ωB97M-V//r2SCAN+rVV10 run on AlN(10-10), with one OH on each top Al and one H on each top N, reaction O-H* + MoO2Cl2 → O-MoO2Cl* + HCl (first ligand exchange), 0.93 nm² cell (remark: r2SCAN+rVV10 missed its lab check on barriers) finished: activation barrier from the adsorbed state = 1.19 eV, E_TS relative to separated reactants = -0.53 eV, reverse activation barrier measured from the adsorbed final state = 0.25 eV, overall barrier height, largest energy difference between any state and a later, higher one, counting desorption = 1.22 eV
rev-vdW-DF2 run on InMe3 adsorbed on bare Cu(100), coverage 0.99 per nm², reacted: split into InCH3 (on Cu) and 2 × CH3 (on Cu), 2 In-C bonds opened finished: shortest In_ads–Cu_surf bond distance = 2.54 Å
ωB97M-V//ωB97X-D3(BJ) run on ZrCl2Br2 → ZrCl2Br + Br (gas phase) (remark: not checked against measurements) finished: bond dissociation energy (BDE) at 0 K = 4.08 eV
DFT (r2SCAN) run on Al atom inserted into amorphous Ta40W35Si25, geometry-optimized from the largest cavities, site average (remark: a learned potential made the glass) finished: q_Bader(Al) at the energy minimum = 1.34 e, volume enclosed by the zero-flux surfaces around Al at its equilibrium site = 8.1 Å³, local magnetic moment of Al in the relaxed position = 0.0 Bohr magnetons, d_min(Al–X) at rest, X = any neighbouring atom = 2.37 Å
harmonic transition-state theory on optB88-vdW//rev-vdW-DF2 run on reaction MoCp(CO)2(NO)* → MoCp(CO)2* + NO* on Mo(110) precovered with 11.4 H per nm², A = 1.75 nm² (remark: the same calculation in rev-vdW-DF2 missed its lab check on clean surfaces' barriers; an adsorbed state may be short-lived; only an estimate, as no saddle converged; may be too fast, as any rise to the separated fragments isn't counted) finished: log10 of the forward rate coefficient in s⁻¹ at 200 °C = 6.5, log10 of the forward rate coefficient in s⁻¹ at 300 °C = 7.7, log10 of the forward rate coefficient in s⁻¹ at 400 °C = 8.5
optB88-vdW//rev-vdW-DF2 run on Al(CH3CH(CH3)O)Cl* → AlCl* + CH3CH(CH3)O* on the Al-terminated Al3Ti(110) surface (remark: this method puts whole depositions too far uphill) finished: reaction energy with each species adsorbed separately = 0.57 eV
r2SCAN with semicore states run on amorphous multicomponent oxide with In, Ga and Zn cations in a mole ratio of 5:1:6, In atom (bonded to 6 O at 2.11 to 2.32 Å), quenched structure 4, no defects (remark: such values missed their lab check, which had only other elements; a learned potential made the glass) finished: ¹¹⁵In C_Q = -203 MHz
r2SCAN ΔSCF run on amorphous InGaZnO4 of low density (5.24 g/cm³), Ga atom (neighbours O at 1.84, 1.86 and 1.89 Å; H at 1.53 Å; nearest metal Zn at 2.85 Å; 1.53 Å from the defect) at an O vacancy holding one H (charge -1; as H on metal; the missing O was bonded to 2 In and 1 Ga; nearest metals In at 1.6 Å, In at 2.0 Å, In at 2.9 Å, In at 3.5 Å and Ga at 3.5 Å) (remark: not checked against measurements; a learned potential made the glass; metals trap two of the electrons, and in HSE06 such forms are almost never as stable as charge +1; without the cell's charged background, about 0.2 eV higher per unit of positive charge) finished: E_B(Ga 2p) − ⟨E_B(Ga 2p, defect-free film)⟩ = 0.30 eV
rev-vdW-DF2 with spin-orbit coupling run on 6-layer WSe2 slab with the stacking sequence AbA BcB AbA BcB AbA BcB, sites labeled bottom to top, uppercase for anions and lowercase for cations (remark: not checked against measurements) finished: proportion of the conduction-band-edge state localised in layer 5 from the bottom = 21 %, proportion of the conduction-band-edge state localised in layer 6 from the bottom = 6 %
ωB97X-V run on intermediate complex in the ligand exchange MoOF4 + AlH(CH3)2 → MoH(O)F3 + Al(CH3)2F in the gas phase, singlet, both breaking and forming bonds present finished: Al–F distance (bond formed in the reaction) = 1.75 Å, Mayer bond order of the new Al–F bond made by the reaction = 0.71
HSE06 on r2SCAN+rVV10 geometries run on wurtzite AlN alloyed with Yb at 16.7% of the cation sites, stress-free, one Al40Yb8N48 SQS, most favourable unconstrained ferroelectric reversal path identified in a cell of 48 f.u. (remark: 4f levels left out) finished: calculated energy band gap (at the transition state) = 4.28 eV
B2GP-PLYP-D3(BJ)//ωB97X-D3(BJ) run on gas-phase dissociation AlH2(iPr) → AlH2 + iPr (remark: not checked against measurements) finished: bond dissociation energy (BDE) at 0 K = 2.96 eV